The removal of one surface atom as LaF3(g) on La2O3(0001) (hexagonal), starting from the bare surface, with 3.3 O per square nanometre exchanged for 2 F apiece (1.20 nm² supercell) was studied in rev-vdW-DF2//r2SCAN+rVV10 (remark: not checked against measurements; a rebuilt layer, which a real surface needn't reach; an upper bound), where its removal energy (at the easiest site found, with any ligands taken from the surface) equals 7.04 eV.